DFT results

When 2H-SiC (space group #186) (started as wurtzite) is calculated with rev-vdW-DF2, the relative energy vs. the R3m polymorph is 5.43 meV per atom.